| compound | space group | system | functional | calculated band gap [eV] | expt. |
|---|---|---|---|---|---|
| alpha-tin monosulfide | - | - | GLLB-SC | 1.61 | band gap = 1.1 eV (orthorhombic, approximate) |
| rhombohedral MgCaAsCl | R-3m | at p = 1.5 GPa | HLE16 | 2.61 | - |